First-principles data

1. SiH3SiH2(ads) on F-precovered Ir(211) with an F areal density of 12.8 × 10^14 cm⁻², 1.09 nm² of surface per periodic cell: optB88-vdW//rev-vdW-DF2 (remark: the same calculation in rev-vdW-DF2 missed its lab check on clean surfaces; the layer rearranges into a higher form than its reference, and a lower one may exist; an adsorbate has partly split; an adsorbed state may be short-lived) formation energy with SiH4(g) and H2(g) as reference states -1.46 eV
2. CoCl adsorbed on Si-terminated CoSi2(111) precovered with 10.8 H per nm², 1.12 nm² cell: r2SCAN+rVV10//rev-vdW-DF2 (remark: the same calculation in rev-vdW-DF2 missed its lab check on clean surfaces) formation energy w.r.t. Co(s) + HCl(g) + H2(g) -1.08 eV, change in adsorption energy relative to the clean surface (positive = weaker binding) -0.03 eV
3. interstitial O in amorphous In-Ga-Zn oxide (In:Ga:Zn = 1:1:2), at a site where it rests at charge 0 as a peroxide ion, with O bonded to Ga at 1.93 Å, Zn at 2.04 Å, and O bonded to Ga at 1.89 Å, Zn at 1.97 Å, Fermi level at the conduction band minimum, against ½O2: HSE06 (remark: a learned potential made the glass; not checked against measurements, and a related check on crystals missed; one site in one model) energy of formation for charge state -2 -1.69 eV
4. NiCl adsorbate on delta-Ni2Si(100) indexed with b < a < c, Ni termination, precovered with Si at 15.3 nm⁻², 1.05 nm² of surface per periodic cell: rev-vdW-DF2 (remark: this method missed its lab check on clean surfaces; a bond is so stretched that an adsorbate may be little more than its pieces) formation energy w.r.t. Ni(s) + HCl(g) + H2(g) -1.44 eV, change in adsorption energy relative to the clean surface (positive = weaker binding) -0.09 eV
5. cyclo[CCH(O)CH2CH2CHCHCH2CH2](ads) on Rh(100): r2SCAN+rVV10//rev-vdW-DF2 (remark: the same calculation in rev-vdW-DF2 missed its lab check) reaction energy to form it from the gases H2O, CH4 and H2 6.77 eV
6. SiCl2OCH3 adsorbate on the Si-terminated (021) surface of ZrSi2 (axis setting c < a < b): rev-vdW-DF2 (remark: this method missed its lab check) E_form relative to CH4, H2O, SiH4, HCl and H2 gases -2.85 eV
7. CH2C(CH)CH2 adsorbate on the Al/Ru-terminated RuAl(110) facet: optB88-vdW//rev-vdW-DF2 (remark: the same calculation in rev-vdW-DF2 missed its lab check) formation energy with CH4(g) and H2(g) as reference states 3.49 eV
8. Ni(CH3CH(CH3)NCHCHNC(CH3)CH3) adsorbed on Ni/Si-terminated NiSi(010) (axes b < a < c): rev-vdW-DF2 (remark: this method missed its lab check) reaction energy to form it from solid nickel and gaseous CH4, NH3 and H2 4.97 eV
9. interstitial F in amorphous In-Ga-Zn oxide (In:Ga:Zn = 2:1:1), at a site where it rests at charge -1 as a fluoride ion, with F bonded to In at 2.14 Å, Zn at 2.26 Å, Ga at 2.30 Å, Fermi level at the conduction band minimum, against ½F2: HISS (remark: a learned potential made the glass; not checked against measurements; one site in one model; includes a lasting rearrangement of the glass) energy of formation for charge state -1 -3.50 eV
10. Al(dmap)I adsorbed on Al/Cu-terminated θ-CuAl2(101), dmap: 1-dimethylamino-2-propoxide: RPBE//rev-vdW-DF2 (remark: the same calculation in rev-vdW-DF2 missed its lab check) ΔEf relative to Al(s), CH4(g), H2O(g), NH3(g), HI(g) and H2(g) 3.00 eV
11. surface-bound SiBrI2 on silicon-terminated Mo5Si3(110): optB88-vdW//rev-vdW-DF2 (remark: the same calculation in rev-vdW-DF2 missed its lab check) energy of formation from HBr(g), SiH4(g), HI(g) and H2(g) -3.91 eV
12. indium substituting for aluminum near the interface of amorphous Al2O3 on amorphous In3GaZn2O8, 1.1 Å into the amorphous Al2O3 from interface 2, at a site bonded to 4 O, Fermi level at the VBM of amorphous In3GaZn2O8, against tetragonal In and fcc Al: HSE06 (remark: one site in one model; a hybrid's energy for a metal is a doubtful reference; not checked against measurements) formation energy for a defect charge of 0 3.77 eV
13. HfI adsorbate on the Hf/N-terminated HfN(100) facet: rev-vdW-DF2 (remark: this method missed its lab check) formation energy w.r.t. Hf(s) + HI(g) + H2(g) -0.82 eV
14. Ni(tmeda) adsorbed on Al-terminated NiAl(100), tmeda: tetramethylethylenediamine: rev-vdW-DF2 (remark: this method missed its lab check) reaction energy to form it from solid nickel and gaseous CH4, NH3 and H2 3.55 eV
15. SiCH3* on Si-terminated IrSi(011) (b < a < c) at a preadsorbed Si coverage of 12.7 nm⁻², 1.57 nm² of surface per periodic cell: rev-vdW-DF2 (remark: this method missed its lab check on clean surfaces; the surface itself rearranges) reaction energy to form it from the gases CH4, SiH4 and H2 -0.37 eV, change in adsorption energy relative to the clean surface (positive = weaker binding) 0.52 eV
16. H interstitial in amorphous In-Hf-O (In:Hf = 5:1), mean over sites, Fermi level at the conduction band minimum, against ½H2: HSE06 (remark: a learned potential made the glass; not checked against measurements; some of its traps are shallow in r2SCAN, and may ionise in a larger cell) energy of formation for charge state -1 0.65 eV
17. Al(CH3)2* on Cl-precovered Al-terminated γ-TiAl(110) (8.8 Cl per nm²), 1.37 nm² of surface per periodic cell: optB88-vdW//rev-vdW-DF2 (remark: the same calculation in rev-vdW-DF2 missed its lab check on clean surfaces; the surface itself rearranges; the layer rearranges into a lower form than its reference; the search may have missed a lower arrangement of the layer; may include a further rebuilding of the surface; the layer is metastable) formation energy w.r.t. Al(s) + CH4(g) + H2(g) 0.38 eV
18. V_O in a-In-La-O (In:La = 5:1), O environment 3In + 1La, 6-site mean, EF at the conduction band edge, with respect to ½O2: HSE06 (remark: a learned potential made the glass; not checked against measurements; some of its traps are shallow in r2SCAN, and may ionise in a larger cell; at some sites another trap is over 1 eV lower) energy of formation for charge state 0 3.79 eV
19. O vacancy near the interface of Hf0.5Zr0.5O2/SiO2 on the Si(001) substrate, 0.9 Å into the amorphous SiO2 from interface 2, the first interface of SiO2 with Hf0.5Zr0.5O2, at a site bonded to 1 Si + 1 Zr, Fermi level at the VBM of Si, against O2 molecules: r2SCAN (remark: one site in one model; includes a wider rearrangement of the stack; not checked against measurements) formation energy for a defect charge of +2 3.44 eV
20. Cl at an interstitial site in low-density amorphous InGaZnO4, ρ = 5.24 g cm⁻³, at a site where it rests at charge -1 as a chloride ion, with Cl bonded to In at 2.60 Å, Fermi level at the conduction band minimum, against ½Cl2: HSE06 (remark: a learned potential made the glass; not checked against measurements; one site in one model) energy of formation for charge state -1 -1.18 eV
21. SiHOC(CH3)(CHC(CH3)(O)) adsorbed on Pt(111): rev-vdW-DF2 (remark: this method missed its lab check) energy of formation from CH4(g), H2O(g), SiH4(g) and H2(g) 1.83 eV
22. N_O near the SiO2/Al0.25Ga0.75N heterointerface on the polar faces, 5.5 Å into the amorphous SiO2 from interface 2, the N face, (000-1), of Al0.25Ga0.75N against SiO2, at a site bonded to 2 Si, Fermi level at the VBM of Al0.25Ga0.75N, against N2 molecules and O2 molecules: HISS (remark: one site in one model; not checked against measurements) formation energy for a defect charge of +1 2.73 eV, formation energy for a defect charge of 0 5.54 eV
23. SiHCl2 on the Si-terminated (112) surface of tetragonal WSi2 bearing 4.0 N(CH3)2 species per nm², 1.24 nm² of surface per periodic cell: rev-vdW-DF2 (remark: this method missed its lab check on clean surfaces) reaction energy to form it from the gases HCl, SiH4 and H2 -2.02 eV
24. COOH_ad on the ruthenium (10-15) facet already bearing Cp ligands at a surface density of 1.8 nm⁻², 1.69 nm² of surface per periodic cell: optB88-vdW//rev-vdW-DF2 (remark: the same calculation in rev-vdW-DF2 missed its lab check on clean surfaces) reaction energy to form it from the gases H2O, CH4 and H2 0.55 eV
25. Ni(tmeda)(C2H5)Cl adsorbed on Ni(111), tmeda: tetramethylethylenediamine: rev-vdW-DF2 (remark: this method missed its lab check; some starts fell apart, so it may be short-lived) formation energy referenced to solid Ni and gas-phase CH4, NH3, HCl and H2 4.97 eV
26. In on Hf's site near the interface of amorphous HfO2 on amorphous InGaZnO4, 2.1 Å into the amorphous HfO2 from interface 1, at a site bonded to 7 O, Fermi level at the VBM of amorphous InGaZnO4, against tetragonal In and hcp Hf: HSE06 (remark: one site in one model; a hybrid's energy for a metal is a doubtful reference; not checked against measurements) formation energy for a defect charge of +1 5.79 eV, formation energy for a defect charge of 0 7.77 eV, formation energy for a defect charge of -1 9.09 eV
27. one F atom replacing one O atom in amorphous In-Zn oxide (In:Zn atomic ratio 5:1), O site, d(In–O) = 2.04, 2.06, 2.08 Å in the defect-free cell, EF = E_CBM, chemical potentials from ½F2 and ½O2: HSE06 (remark: a learned potential made the glass; not checked against measurements; one site in one model; it settled at another place or with other bonds) energy of formation for charge state +1 -1.98 eV
28. near-interface As vacancy in HfO2/GaAs(110), 7.1 Å into the GaAs from interface 1, the upper (110) face of GaAs against HfO2, at a site bonded to 4 Ga, Fermi level at the VBM of GaAs, against grey As: HISS (remark: one site in one model; the defect moves or rebonds away from this site; not checked against measurements) formation energy for a defect charge of -2 6.53 eV, formation energy for a defect charge of -3 7.28 eV
29. interstitial Zn near the interface of amorphous HfO2 on amorphous In3GaZn2O8, 0.2 Å into the amorphous HfO2 from interface 2, bonded to 4 O at charge +2, Fermi level at the VBM of amorphous In3GaZn2O8, against hcp Zn: r2SCAN (remark: one site in one model; not checked against measurements) formation energy for a defect charge of +2 -2.84 eV
30. interstitial O close to the interface of Al2O3 on the Ga-terminated (001) surface of GaAs, 0.7 Å into the GaAs from interface 2, the lower cation-terminated (001) face of GaAs against Al2O3, bonded to 4 Al at charge 0, bonded to 2 Al at charge -2, Fermi level at the VBM of GaAs, against O2 molecules: HSE06 (remark: one site in one model; the defect moves or rebonds away from this site; not checked against measurements) formation energy for a defect charge of 0 -1.62 eV
31. H interstitial in amorphous In-Ta-O (In:Ta = 5:1), mean over sites, Fermi level at the conduction band minimum, against ½H2: HSE06 (relaxed in HSE06) (remark: a learned potential made the glass; not checked against measurements; single trapped electrons weren't searched, and may be lower in hybrids) q = -1 formation energy (hydride-only data for q = -1) 1.01 eV
32. interstitial-type H defect near the boundary of non-crystalline Al2O3 on non-crystalline Si3N4, d = 4.0 Å from interface 2 into the a-Si3N4, q = +1: bonded to 1 N, q = -1: bonded to 1 N, Fermi level at the valence-band maximum of amorphous Si3N4, relative to H2 molecules: r2SCAN (remark: one site in one model; not checked against measurements) formation energy for a defect charge of +1 -2.42 eV